RPBE run on single Cr adatom at a triangular-microfacet step edge (B step) on the (111) face of Pt (remark: the same calculation in r2SCAN+rVV10 missed its lab check on barriers; the saddle is unconfirmed) finished: Ea for step descent by hopping (initial state at the upper step edge) = 0.440 eV, Ehrlich–Schwoebel barrier for hopping (step-descent saddle energy minus terrace saddle energy) = 0.346 eV